Q: What does r²SCAN+rVV10 give for Ru(EtCp)2 adsorbed on Ru(0001), with a quarter layer of O in hcp hollows (2×2) (molecularly adsorbed at 0.99 per nm²) (remark: not checked against measurements)?
A: The binding energy to the surface (negative if bound) is -1.50 eV.

Task: estimate the ωB97M-V//r²SCAN+rVV10 result for aniline adsorbed on bare α-quartz SiO2(0001), closed by siloxane bridges (coverage 0.70 per nm², intact) (remark: not checked against measurements).
Answer: binding energy to the surface (negative if bound) -0.59 eV

Task: estimate the RPBE-D3//r²SCAN+rVV10 result for imidazole adsorbed on bare monoclinic WO3(001) (molecularly adsorbed at 0.92 per nm²).
Answer: binding energy to the surface (negative if bound) -1.24 eV

Q: What does ωB97M-V//r²SCAN+rVV10 give for CO2 on hydroxylated monoclinic HfO2(-111) with 2.3 terminal and 2.3 bridging OH per nm² (molecularly adsorbed at 0.76 per nm²) (remark: not checked against measurements; at best metastable, as a reacted form is lower in r2SCAN+rVV10)?
A: The binding energy to the surface (negative if bound) is -1.05 eV.

Task: estimate the ωB97M-V//r²SCAN+rVV10 result for clean amorphous InGaZnO4 with adsorbed B2H6 (molecularly adsorbed at 0.86 per nm²) (remark: not checked against measurements; one small patch, and a learned potential made the glass; at best metastable, as a reacted form is lower in r2SCAN+rVV10).
Answer: binding energy to the surface (negative if bound) -0.72 eV

Task: estimate the RPA@PBEsol//r²SCAN+rVV10 result for HF adsorbed on Mo(110)-(2×1)-O with 0.5 ML O in threefold hollows (molecularly adsorbed at 0.89 per nm²) (remark: not checked against measurements; at best metastable, as a reacted form is lower in r2SCAN+rVV10).
Answer: binding energy to the surface (negative if bound) -0.24 eV

Q: What does r²SCAN+rVV10//rev-vdW-DF2 give for the cyclo[CH2CH2CH2CH2CH2CH2CHCH] surface species on copper (111) (remark: the same calculation in rev-vdW-DF2 missed its lab check)?
A: The ΔE_ads (negative for stable adsorption) is -1.09 eV and the formation energy with CH4(g) and H2(g) as reference states is 6.64 eV.

Task: estimate the HSE06-D3//r²SCAN+rVV10 result for NH2 adsorbed on β-Si3N4(0001) with 6.0 NH2 and 6.0 NH per nm² (molecularly adsorbed at 0.67 per nm²) (remark: not checked against measurements).
Answer: binding energy to the surface (negative if bound) -0.26 eV

Q: What does r²SCAN+rVV10 give for Ti(OMe)4 adsorbed on bare Si(100), with buckled dimers (p(2×2)) (coverage 0.85 per nm², intact) (remark: this method missed its lab check; counts from the monomer, though the vapour can be largely dimers)?
A: The binding energy to the surface (negative if bound) is -2.82 eV.

Task: estimate the rev-vdW-DF2 result for atomic Cl adsorbed on N-terminated ε-TaN(10-11) (remark: this method missed its lab check).
Answer: ΔE_ads (negative for stable adsorption) -4.77 eV and formation energy with HCl(g) and H2(g) as reference states -2.49 eV

Q: What does HSE06-D3//r²SCAN+rVV10 give for atomic O on hydroxylated monoclinic ZrO2(001) bearing 7.5 bridging OH per square nanometre (0.93/nm² coverage) (remark: not checked against measurements; a bond of the surface opens)?
A: The binding energy to the surface (negative if bound) is -2.10 eV and the adsorption energy referenced to half a gas-phase O2 molecule is 0.61 eV.

Task: estimate the RPBE//rev-vdW-DF2 result for Co(iPr-dad)2 adsorbed on Co/Si-terminated CoSi(100) (iPr-dad: 1,4-diisopropyl-1,4-diazabutadiene) (remark: the same calculation in rev-vdW-DF2 missed its lab check; an adsorbed state has a lower form, perhaps behind a barrier).
Answer: ΔE_ads (negative for stable adsorption) 0.75 eV and E_f (vs. Co(s), CH4(g), NH3(g), H2(g)) 20.38 eV

Q: What does rev-vdW-DF2 give for HiPr-amd adsorbed on Co(0001) (HiPr-amd: N,N'-diisopropylacetamidine) (remark: this method missed its lab check)?
A: The ΔE_ads (negative for stable adsorption) is -1.50 eV and the ΔE_form with CH4, NH3 and H2 gases as the energy reference is 5.20 eV.

Task: estimate the rev-vdW-DF2 result for cyclic CH2CH2CH2CH2CH2 adsorbed on the Si-terminated TiSi(210) surface (lattice parameters b < c < a) (remark: this method missed its lab check).
Answer: ΔE_ads (negative for stable adsorption) -0.54 eV and formation energy with CH4(g) and H2(g) as reference states 2.91 eV

Task: estimate the RPBE//rev-vdW-DF2 result for a cyclo[CH2CH2CH2CH2CH2CH2] adsorbate on CsCl-type RuSi(110), Ru/Si-terminated (remark: the same calculation in rev-vdW-DF2 missed its lab check).
Answer: ΔE_ads (negative for stable adsorption) 0.38 eV and formation energy with CH4(g) and H2(g) as reference states 5.09 eV

Q: What does RPBE-D3//r²SCAN+rVV10 give for Hf(NMe2)4 adsorbed on bare In0.5Ga0.5As(110) (molecularly adsorbed at 0.51 per nm²) (remark: the same calculation in r2SCAN+rVV10 missed its lab check; the alloy is an ordered stand-in)?
A: The binding energy to the surface (negative if bound) is -1.38 eV.

Task: estimate the HSE06-D3//r²SCAN+rVV10 result for Hf(OEt)4 adsorbed on amorphous Al2O3 with 7.2 OH per nm² (molecularly adsorbed at 0.45 per nm²) (remark: not checked against measurements; one small patch, and a learned potential made the glass; counts from the monomer, though the vapour can be largely dimers; the surface is metastable, as it has a lower form; a bond of the surface opens).
Answer: binding energy to the surface (negative if bound) -2.74 eV

Task: estimate the rev-vdW-DF2 result for Al(CH3CH(CH2)CH3)2(N(CH3)2) adsorbed on Al-terminated Al3Ti(110) (remark: this method missed its lab check).
Answer: ΔE_ads (negative for stable adsorption) -1.87 eV and E_f (vs. Al(s), CH4(g), NH3(g), H2(g)) 4.85 eV

Q: What does rev-vdW-DF2 give for CF3COOH on clean Ir(111) (molecularly adsorbed at 0.98 per nm²) (remark: the same calculation in r2SCAN+rVV10 missed its lab check)?
A: The binding energy to the surface (negative if bound) is -0.62 eV.

Task: estimate the RPBE//rev-vdW-DF2 result for TiI4 adsorbed on Si-terminated C54-TiSi2(111) precovered with 10.3 Cl per nm² (1.36 nm² cell) (remark: the same calculation in rev-vdW-DF2 missed its lab check on clean surfaces; the surface itself rearranges; the layer rearranges into a lower form than its reference; it may split as it lands; the layer has a lower arrangement that the search missed; may include a further rebuilding of the surface).
Answer: ΔE_ads (negative for stable adsorption) 0.31 eV

Q: What does RPBE-D3//r²SCAN+rVV10 give for NH3 adsorbed on bare anatase TiO2(101) (coverage 0.86 per nm², intact)?
A: The binding energy to the surface (negative if bound) is -1.13 eV.

Task: estimate the r²SCAN+rVV10//rev-vdW-DF2 result for CO2 on the (111) surface of rhodium precovered with 9.9 CO species per nm² (lateral cell area: 1.01 nm²) (remark: the same calculation in rev-vdW-DF2 missed its lab check on clean surfaces; the slab's lower magnetic state isn't used).
Answer: ΔE_ads (negative for stable adsorption) -0.43 eV and ΔE_ads relative to the clean surface (positive = weaker adsorption) -0.16 eV

Task: estimate the ωB97M-V//r²SCAN+rVV10 result for SF6 on Si0.5Ge0.5(100)-(2×1):H, one H on every dimer atom (molecularly adsorbed at 0.82 per nm²) (remark: not checked against measurements; one random arrangement of the alloy; at best metastable, as a reacted form is lower in r2SCAN+rVV10).
Answer: binding energy to the surface (negative if bound) -0.27 eV

Task: estimate the rev-vdW-DF2 result for atomic Cl adsorbed on bare tetragonal W2N(001), of the β-Mo2N type (coverage 0.68 per nm²) (remark: the same calculation in r2SCAN+rVV10 missed its lab check; the surface is metastable, as it has a lower form).
Answer: binding energy to the surface (negative if bound) -4.35 eV and adsorption energy referenced to half a gas-phase Cl2 molecule -2.93 eV

Task: estimate the optB88-vdW//rev-vdW-DF2 result for Co(EtCp)2 adsorbed on Al/Co-terminated CoAl(110) (remark: the same calculation in rev-vdW-DF2 missed its lab check).
Answer: ΔE_ads (negative for stable adsorption) -1.65 eV and energy of formation from Co(s), CH4(g) and H2(g) 12.84 eV

Q: What does RPA@PBEsol//r²SCAN+rVV10 give for BCl3 on NH-covered TiN(111) (θ = 1 ML NH, next-layer N sites) (molecularly adsorbed at 1.08 per nm²) (remark: not checked against measurements; an idealized termination)?
A: The binding energy to the surface (negative if bound) is -0.81 eV.

Task: estimate the r²SCAN+rVV10 result for TiCl4* on hexagonal La2O3(0001) hydroxylated to 10.0 OH per nm² (molecularly adsorbed at 0.83 per nm²) (remark: not checked against measurements; one of several forms of this termination; the surface is metastable, as it has a lower form; a bond of the surface opens).
Answer: binding energy to the surface (negative if bound) -3.57 eV